Calculated properties

uncovered W(110) vs. NH$_2$/NH-terminated amorphous Si$_3$N$_4$ (4.3 and 4.3 per nm² respectively), initial uptake of MoF6 after the inhibitor bis(dimethylamino)dimethylsilane (100 Pa; a layer with a one-molecule gap in each cell wherever it stays), precursor partial pressure 10 Pa
functional: transition-state theory on r²SCAN+rVV10 (no better than guessing on published processes)
remark: this method missed its lab check on sticking probabilities; first steps on ideal surfaces, not a film's selectivity; one patch of a glass that a learned potential made; the slab has a lower form; this approach missed its lab check on selectivity; uptake on W(110) may be too high
log10 of the uptake rate ratio of W(110) to Si$_3$N$_4$ at 250 °C: 0.2
log10 of the uptake rate ratio of W(110) to Si$_3$N$_4$ at 400 °C: 1.0